1. gaseous SiEtF, name: ethylfluorosilicon: PBE0-D3(BJ)//ωB97X-D3(BJ) (remark: not checked against measurements) vertical ionization energy 8.67 eV, adiabatic ionization energy 8.35 eV, vertical electron affinity 0.43 eV, anion vertical detachment energy 0.70 eV
2. the reaction SiCH3* → CH3* + Si* on Ru(0001): r2SCAN+rVV10//rev-vdW-DF2 (remark: not checked against measurements) reaction energy (each species adsorbed separately) 0.28 eV
3. Si₃H₈(ads) → SiH₃SiH₂SiH₂(ads) + H(ads) on CoSi₂(111) (Si termination, Si precoverage 16.1 nm⁻²), 1.12 nm² of surface per periodic cell: r2SCAN+rVV10//rev-vdW-DF2 (remark: the same calculation in rev-vdW-DF2 missed its lab check on clean surfaces' barriers) activation barrier from the adsorbed reactant 0.50 eV, reverse activation barrier from the separately adsorbed products 1.66 eV, energy of the transition state relative to the gas-phase reactant 0.02 eV
4. F⁻ + CH₂ICF₂⁺ ion-pair channel of gas-phase CF₃CH₂I under electron impact, parent molecule: 1,1,1-trifluoro-2-iodoethane: ωB97M-V//ωB97X-D3(BJ) (remark: not checked against measurements) thermochemical threshold energy at 0 K 9.56 eV
5. pristine Cu(111), HfCl4 adsorbed on a full inhibitor layer of benzenethiol (bound by PhSH → C6H5S* + ½ H2; 5.4 per nm²), cell footprint 1.48 nm²: transition-state theory on optB88-vdW//r2SCAN+rVV10 (remark: not checked against measurements; with estimated vibrations) log10 of the rate constant of molecular desorption in s⁻¹ (150 °C) 12.0, log10 of the rate constant of molecular desorption in s⁻¹ (250 °C) 12.9
6. amorphous In-Ga-Zn oxide (In:Ga:Zn = 1:1:4), In atom (bonded to 5 O; to 6 O without the defect; 2.59 Å from the defect) at interstitial H (charge +1; as a hydroxyl; nearest metals Ga at 2.4 Å, Zn at 2.6 Å, In at 2.6 Å, Ga at 3.1 Å and Ga at 3.5 Å): HSE06 on r2SCAN geometries (remark: such values missed their lab check, which had only other elements; a learned potential made the glass) quadrupole coupling C_Q of ¹¹⁵In -249 MHz
7. an adatom of Ti on the Se face on free-standing monolayer MoSSe (Janus 2H): HSE06 (remark: the same atoms are lower as another defect; such sites, shapes and spins missed their lab check) net spin moment (charge +2) 2 μB, distance from the Ti atom to its nearest neighbour, Se (charge +2) 2.53 Å, height of the Ti atom above the sheet's outer atomic plane (charge +2) 1.63 Å, Bader charge of the Ti atom (charge +2) 1.36 e, net spin moment (charge +1) 3 μB, distance from the Ti atom to its nearest neighbour, Se (charge +1) 2.62 Å
8. InGaZnO₄ (P2/m), point defect Va(Zn), ordered cations, spin moment of 0 μB in the 0 charge state and 1 μB in the -1 charge state, with the 0 state in a metastable geometry: DD-r2SCAN (remark: one charge is never the lowest (negative U); may be a broken-symmetry spin state; the carrier changes its orbital on the way; such barriers missed their lab check, and real ones can be far lower) Marcus capture barrier (hole capture at charge -1) 0.01 eV
9. 3-layer stack of H-MoTe2 in AbA BcB CaC stacking, stacking listed bottom to top, anions in uppercase: LDA (remark: not checked against measurements; the LDA lacks long-range dispersion) interlayer binding energy (per interface) 13.65 meV/Å²
10. monoclinic HfO₂ (P2₁/c), N(O)-N(O) pair, charge +2, spin 1, on the O site with 3 Hf at a mean 2.08 Å and the O site with 3 Hf at a mean 2.08 Å, about C1 symmetry, nucleus: O with 4 Hf at 2.15 to 2.25 Å, 2.84 Å from the atom with the most spin: HSE06 principal ¹⁷O hyperfine value (smallest in size) -0.32 MHz, principal ¹⁷O hyperfine value (middle in size) -0.54 MHz, principal ¹⁷O hyperfine value (largest in size) -5.74 MHz, core-polarization part of the isotropic ¹⁷O hyperfine coupling 1.24 MHz
11. (001) surface of tetragonal (P42/nmc) Hf0.5Zr0.5O2, indexed on the primitive cell, with water at a chemical potential of -1.0 eV from a free molecule's energy at 0 K, lowest termination found: r2SCAN+rVV10 (remark: not checked against measurements) water coverage 7.8 H2O per nm²
12. TaC (Fm3̄m), randomly distributed S_C substitutional defects, 24% of C sites, equivalent to 12.0 per 100 total lattice sites: r2SCAN on PBEsol geometries density of states at the Fermi level 0.34 states/(eV atom)